Computed values

reduced-density amorphous InGaZnO₄ (ρ = 5.24 g cm⁻³), O atom (bonded to 2 In and 1 Ga; 2.87 Å from the defect) at an O vacancy holding two H (charge 0; as two H on metals; the missing O was bonded to 2 In and 2 Zn; nearest metals Zn at 2.1 Å, In at 2.2 Å, Zn at 2.6 Å, In at 3.2 Å and Ga at 3.4 Å) | DFT (r2SCAN) (remark: such values missed their lab check; a learned potential made the glass; includes a lasting rearrangement of the glass) | quadrupole coupling C_Q of ¹⁷O: 5.71 MHz | field-gradient asymmetry η: 0.04